Simulation summary

compound & space group & system & method & remark & result \\
\hline
Al3YN4 & Cm, No. 8 & Au_Al, an ordered alloy, on the 2a site with 4 N neighbours at a mean 1.96 Å & r2SCAN & this charge state isn't settled & d_min(Au–N), q = 0 2.23 Å; Au off-site displacement, q = 0 0.25 Å \\
one Br atom on free-standing graphene with a divacancy whose 4 rim atoms each carry one H & - & - & RPBE-D3(0) on r2SCAN+rVV10 geometries & barely checked against measurements & binding energy Eb at the lowest-energy site (with respect to the isolated atom, positive for binding) 0.95 eV; formation energy at the deepest site with ½ Br2 as reference 0.17 eV; relative stability vs an adatom on the pristine sheet at the deepest site (negative = more stable) -0.14 eV \\
interstitial H near the interface of amorphous La2O3 on amorphous SiO2 & - & 4.0 Å into the amorphous La2O3 from interface 1, bonded to 1 La + 1 O at charge +1, bonded to 3 La at charge -1 & r2SCAN & one site in one model; a metastable level in HSE06; the H stays a proton, with its electrons on the stack's own atoms; a charge may be bound only by the small cell; the same calculation in HSE06 missed its lab check & ε(+1/0) − E_VBM, a-La2O3 3.36 eV \\
the reaction 0.6071 Mo5Si3(s) + SiH3N(CH3)2(g) → 1.036 MoSi2(s) + 1/4 Si3N4(s) + 2 MoC(s) + 9/2 H2(g) & - & - & r2SCAN+rVV10//rev-vdW-DF2 & not checked against measurements & reaction energy without zero-point or thermal corrections -1.34 eV; ΔG at 200 °C with each gas at 1 bar -3.61 eV; ΔG at 300 °C with each gas at 1 bar -3.93 eV; ΔG at 400 °C with each gas at 1 bar -4.26 eV \\
decomposition of adsorbed CHNC to adsorbed CH and adsorbed CN on the Pt(111) surface & - & - & RPBE//rev-vdW-DF2 & - & Ea from the adsorbed reactant 1.09 eV \\
CH3OH(ads) → CH2OH(ads) + H(ads) on acetylacetonate-covered Mo(110) (2.3 ligands/nm²) & - & 1.75 nm² cell, acac: acetylacetonate & RPBE//rev-vdW-DF2 & the layer has a lower arrangement that the search missed; the barrier may be too high, as the path starts above the reactants' lowest state; the clean surface's cell may differ in width & ΔEa,app (covered − clean), with gas-phase reference states 0.66 eV \\
OH-terminated amorphous InGaZnO4 (6.9 OH nm⁻²) & - & band of the O-H stretch of OH bonded to Ga (one mode per cell) at the reacting site after the step O-Si(SiCl3)Cl2* + H2O → O-Si(SiCl3)Cl(OH)* + HCl (earlier: Si2Cl6 binds at O-H and loses Cl as HCl; SiCl3 = trichlorosilyl), 1.2 nm² cell & r2SCAN+rVV10 & not checked against measurements; one small patch, and a learned potential made the glass; the product may have lower forms & absolute IR intensity A per cell (E-field perpendicular to the surface) 5.8 km/mol \\
freestanding (011)-oriented Hf0.5Zr0.5O2 thin film 8 cation layers thick, cut from the ferroelectric orthorhombic Pca2_1 phase & - & polar axis c, Hf and Zr in alternate planes, with 4 H2O taken up on each face and 1 × (H⁺ taken off on the positive face and H⁺ added on the negative face) per 37 Å² cell & one-shot HSE06 on r2SCAN+rVV10 orbitals and geometries & not checked against measurements; the bare film is only metastable; some molecules are loosely bound and turn easily; sensitive to the arrangement of H & Δ(E_vac − E_VBM) relative to the bare film (bulk VBM, mean of the two faces) 0.21 eV \\
the reaction TaCl5* + Al* → TaCl4* + AlCl* on Al-terminated Al3Ta(110) precovered with 17.2 Al per nm² & - & 1.4 nm² cell & optB88-vdW//rev-vdW-DF2 & the same calculation in rev-vdW-DF2 missed its lab check on clean surfaces' barriers & ΔEa,app (covered − clean), with gas-phase reference states 0.69 eV \\
gaseous n-C6H14 & - & name: hexane & G0W0@ωB97X-D3(BJ)//ωB97X-D3(BJ) & - & electron binding energy of occupied level 13, numbered downward from the highest with degenerate levels taken together 16.4 eV; electron binding energy of occupied level 14, numbered downward from the highest with degenerate levels taken together 19.3 eV; electron binding energy of occupied level 15, numbered downward from the highest with degenerate levels taken together 19.5 eV \\
P21/c monoclinic phase of Hf0.5Zr0.5O2 with La dopants on 9.38% of cation sites and V co-dopants on 9.38% & - & stress-free, one quasi-random Hf13Zr13La3V3O64 cell & r2SCAN+rVV10 & not checked against measurements & average high-frequency dielectric constant ε∞ 5.01 \\
single Re atom on freestanding 1T-PtSe2 monolayer with two Se vacancies at nearest sites on opposite faces & - & - & RPBE on r2SCAN+rVV10 geometries & the same calculation in r2SCAN+rVV10 missed its lab check; may not be converged & energy at the top of the pass-through barrier, relative to the atom far from the sheet -3.56 eV \\
beta-gallium oxide & C2/m, No. 12 & Li_Ga–Si_Ga complex, in its lowest form at each charge & r2SCAN & not checked against measurements & transition level ε(+1/0) measured from the VBM 0.27 eV; linear pressure coefficient of ε(+1/0) − E_VBM -4 meV/GPa; pressure coefficient of the depth of the (+1/0) charge transition level below the conduction band edge 49 meV/GPa \\
Al7ScN8 & Cm, No. 8 & Ag_Al, an ordered alloy, on the 2a site with 4 N neighbours at a mean 1.91 Å & DD-RSH-CAM & - & ZPL (e⁻ capture at q = -1) 3.31 eV; dFC (electron capture, initial charge state -1) 0.57 eV; mean phonon energy of the q → q − 1 electron-capture transition with q = -1 79 meV; lower bound on the HR factor for electron capture at charge -1 7.2; classical barrier for nonradiative electron capture in the -1 charge state 3.28 eV; peak photon energy emitted if electron capture by the -1 charge state is radiative 2.74 eV \\
theta-alumina & - & Ta_i, in the lowest form on its migration path & r2SCAN & a rival form or path lies close; not checked against measurements & V_rel (q = +2, EF = VBM) 23.0 Å^3; charge-state +2 relaxation volume, Fermi level pinned to the conduction band edge 37.4 Å^3 \\
α-cristobalite SiO2(101) slab bearing 4.9 single silanols (≡Si-OH) per square nanometer of surface & - & band of the O-H stretch of weakly hydrogen-bonded OH bonded to Si (the lower in wavenumber of 2 such; 2 modes per cell) at the reacting site before the step O-H* + SiMe3Cl → O-SiMe2Cl* + CH4, 1.6 nm² cell & rev-vdW-DF2 & not checked against measurements & absolute IR intensity A per cell (E-field perpendicular to the surface) 34 km/mol \\
amorphous oxide of In and Ga in the atomic ratio 3:1 & - & In atom (bonded to 7 O; 3.17 Å from the defect) at interstitial H (charge -1; as H on metal; nearest metals In at 1.9 Å, In at 2.0 Å, Ga at 2.7 Å, In at 3.2 Å and In at 3.2 Å) & LAK on r2SCAN geometries & such values missed their lab check, which had only other elements; a learned potential made the glass; usually not the lowest form at this charge; includes a lasting rearrangement of the glass & ¹¹⁵In quadrupolar coupling constant C_Q 158 MHz \\
Ti diffusion along the (20-21)[1-210] symmetric tilt grain boundary in hcp Ru & - & - & PBEsol & the same calculation in r2SCAN missed its lab check & migration barrier of the Ti_Ru–V_Ru complex in the [1-210] direction 1.87 eV; migration barrier of the Ti_Ru–V_Ru complex in the [10-1-4] direction 3.38 eV \\
rhombohedral lanthanum aluminate & - & N_O–V_O complex, in its lowest form at each charge & DD-r2SCAN & rough, as the host's stress is far from linear; not checked against measurements & lowest principal value of the defect elastic dipole, q = -1, Fermi energy at the valence-band maximum (expansion positive) -3.5 eV; middle eigenvalue of the elastic dipole tensor, charge state -1, EF at the valence band maximum (positive for lattice expansion) 4.3 eV; largest eigenvalue of the defect force-dipole tensor at charge -1, with the Fermi level at the valence band edge (positive when the defect expands the lattice) 5.5 eV \\
LiNbO3-type lithium tantalate & - & Sr_Ta & r2SCAN & this charge state isn't settled & Bader charge of the Sr atom in charge state +3 1.64 e; Bader charge of the Sr atom in charge state +1 1.64 e; Bader charge of the Sr atom in charge state -3 1.58 e \\
amorphous mixed oxide of indium, gallium and zinc in the atomic proportions 3:2:1 & - & O atom (bonded to 3 In and 1 Zn at 2.03 to 2.21 Å), defect-free, quenched sample 3 & r2SCAN with semicore states & such values missed their lab check; a learned potential made the glass & ¹⁷O quadrupole coupling C_Q (eQV_zz/h) -2.91 MHz \\
adsorbate-free anatase TiO2(001) & - & etch step *TiCl + HCl(g) → *TiCl-Cl + H (on 1 O) (HCl splitting its H-Cl bond; once the site has reacted with 1 HCl), 1.28 nm² cell & r2SCAN+rVV10 & not checked against measurements; a barrierless path may exist; a higher saddle may lie on the way; other bonds change too; the product isn't quite the equation's; the saddle covers only a later part of the step; the saddle covers only part of the step; the surface is metastable, as it has a lower form & reverse activation energy 0.75 eV \\
added chlorine atom in amorphous W4N & - & mean over cells, no tunneling & PBEsol + harmonic transition-state theory on rescaled r2SCAN geometries and vibrations & not checked against measurements; a most stable site has a host atom moved to another place, and a lower one may have been missed; an unconverged hop may be higher; mostly host atoms move at a saddle, so the prefactor is poor; for H in metallic glasses such barriers are mostly above the measured ones; a learned potential made the glass; may be off by several orders of magnitude & log₁₀ D (D in m²/s) at 25 °C -59.8; log₁₀ D (D in m²/s) at 100 °C -49.2; log₁₀ D (D in m²/s) at 400 °C -30.3 \\
monoclinic hafnium oxide & P21/c, No. 14 & Ti_Hf–Li_i complex, net spin 1 μB at charge 0 and 2 μB at charge -1 & HSE06 & the host also self-traps holes; such energies were too low in their lab check & photon energy of vertical emission on hole capture at charge -1, if radiative 3.97 eV \\
oxygen interstitial near the heterointerface of an amorphous HfO2 film on amorphous InGaZnO4 & - & 0.7 Å into the amorphous InGaZnO4 from interface 1, bonded to 1 In + 1 O at charge +1, bonded to 1 Ga + 1 In + 1 Zn at charge -2 & HSE06 & one site in one model & M_tot (spin) for charge state 0 0.00 μB; shortest bond length of the O atom, to O, charge state 0 1.442 Å; IAO charge of the O atom, charge state 0 -0.44 e \\
indium phosphide & - & Ga_P, charge +3, spin 1/2, about Cs symmetry, nucleus: P with 4 In at 2.51 to 2.58 Å, 4.52 Å from the atom with the most spin, mean of 2 alike & HSE06 & this charge is never the stable one; the isotropic part lacks core polarization & eigenvalue of A(³¹P) closest to zero 17.4 MHz; ³¹P principal hyperfine coupling constant (intermediate in magnitude) 18.8 MHz; largest-magnitude principal value of the ³¹P hyperfine tensor 65.3 MHz \\
substrate-free Hf0.5Zr0.5O2 film 6 cation layers thick, cut parallel to the (-111) plane of the monoclinic P21/c crystal & - & Hf and Zr in alternate planes, bare, doped with 1 Ba for Hf and 1 O vacancy per 44 Å² cell, dopants in the outermost cation layer & PBEsol on r2SCAN+rVV10 geometries & the same calculation in r2SCAN+rVV10 missed its lab check & Ba segregation energy, middle-of-film reference, negative if energetically favored -2.864 eV per Ba \\
Si-Si scission by F⁻(aq) (Si model cluster: Si(SiH3)(OH)2-SiH3) & - & 2 further explicit waters, etchant at 1 mol/L, associative path & ωB97M-V/SMD//B3LYP-D4 & this method missed its lab check & ΔGPC relative to isolated reactants (T = 25 °C) -93.9 kJ mol⁻¹ \\
bixbyite yttrium oxide & - & H_i–H_i complex, charge -1, spin 1/2, about C3 symmetry, nucleus: Y with 6 O at 2.26 to 2.32 Å and 1 H at 2.46 Å, 2.46 Å from the atom with the most spin, mean of 3 alike & PBEsol on HSE06 geometries & this charge is never the stable one & Voronoi atomic spin population ρ -0.001 electrons \\
reaction Zr(MeCp)* → Zr* + (MeCp)* on Al-terminated D023-ZrAl3(110) & - & - & optB88-vdW//rev-vdW-DF2 & the same calculation in rev-vdW-DF2 missed its lab check & Ea from the adsorbed reactant 2.29 eV \\
amorphous oxide of Ga and Zn in the atomic ratio 1:2 & - & Zn atom (bonded to 3 O and 1 H; to 4 O without the defect; 1.66 Å from the defect) at an O vacancy holding one H (charge +1; as H on metal; the missing O was bonded to 1 Ga and 3 Zn; nearest metals Zn at 1.8 Å, Zn at 1.9 Å, Zn at 2.8 Å, Ga at 3.0 Å and Zn at 3.2 Å) & HSE06 on r2SCAN geometries & such values missed their lab check; a learned potential made the glass; includes a lasting rearrangement of the glass & ⁶⁷Zn C_Q 26.1 MHz \\
β-Si3N4(0001) with 6.0 NH2 and 6.0 NH per nm² & - & C atom (in a molecule with no bond to the surface; bonded to 2 H and 2 C) of intact adsorbed (2,4-dimethylpentadienyl)(ethylcyclopentadienyl)ruthenium, coverage 0.67 per nm² & HSE06 ΔSCF on r2SCAN+rVV10 geometries & not checked against measurements & core-level C 1s binding-energy shift (relative to C bonded to 2 H and 2 C in gaseous Ru(EtCp)(dmpd)) -0.68 eV \\